PBE gives TaAl2 (Cmmm, orthorhombic) a DOS near E_F (about ±0.2 eV) of 0.432 states/eV per atom.
PBEsol predicts that PbPd3S4 (Pmmm, orthorhombic) has a DOS near E_F (about ±0.2 eV) of 0.361 states/eV per atom.
HSE06@PBE predicts that a sheet of BiSbS3 has an ionization potential (IP) of 6.11 eV.
PBE predicts that Cu2SnAg (P-6m2, hexagonal) has a frequency of the lowest Γ-point optical mode (negative values denote imaginary frequencies) of 77.89 cm-1.